Calculated properties

## N2NiTh3 (space group Cmcm)
r²SCAN results
formation energy: -1.24 eV per atom

## BTi3 (space group I4/mmm)
r²SCAN results
crystallographic density Dx: 4.55 g/cm³
energy relative to competing phases: 216 meV atom⁻¹
energy of cohesion: 5.29 eV per atom
total density of states (TDOS) at EF: 0.68 per eV per atom

## cubic Laves phase LaNi2, (331)-oriented surface, non-spin-polarized
r²SCAN results
remark: perhaps lowered by a distortion
surface energy γ: 1.07 J/m²

## F8PbZr (space group I-4m2)
r²SCAN results
theoretical VBM–CBM gap: 3.14 eV